First-principles data

## cubic RhPtAl2 (Fm-3m)
DFT-r2SCAN results
ρ_calc: 10.58 g/cc
E_hull (compound itself excluded from the hull): 88 meV per atom
cohesive energy: 5.63 eV/atom
total density of states (TDOS) at E_F: 0.60 per eV per atom

## trigonal Mg3Co2H12 (P-3), non-spin-polarized
DFT-r2SCAN results
volume: 7.3 Å3/atom